First-principles data

- C<sub>2</sub>NNbTi<sub>2</sub> [No. 107]: r²SCAN lattice constant a 3.081 Å, lattice constant c 13.07 Å, density 6.063 g/cm³, mean distance to the nearest neighbour 2.127 Å, shortest distance between two atoms 2.088 Å
- AgHg<sub>2</sub>InS<sub>4</sub>(0 1 0) surface [No. 8], 6.2 Å film: r²SCAN ionization energy 5.65 eV